Simulation summary

We ran r²SCAN+rVV10 on GaGeI (space group Cmcm) and found that its cell volume per atom is 29.9 Å^3/atom.
We ran r2SCAN on CaNaRb2F6 (space group Fm-3m) and found that its formation energy per atom is -2.98 eV per atom.
When TiPdAgAl (space group F-43m) is calculated with r2SCAN, the lightness (L*) is 71, the redness (a*) is 4, the CIE b* is -1 and the chroma C* is 4.
When LiBiSeS (space group R3m) is calculated with r2SCAN, the density of states effective mass for electrons is 0.40 m_e, the 300 K effective density of conduction-band states N_C is 6.3e+18 cm⁻³, the CB1–CB2 separation is 1.00 eV, the hole effective mass is 0.96 m_e, the density of states effective mass of holes is 1.8 m_e and the valence band effective density of states N_v at room temperature is 6.1e+19 cm⁻³.